Simulation summary

Compound; Space group; System; Functional; Remark; Lateral strain normal to both the tensile axis and [100] at 20% elongation [%]
Sn; I41/amd; white-tin-type structure, in tension along [001], other stresses relaxed; r²SCAN; past the first instability in r2SCAN; -4.5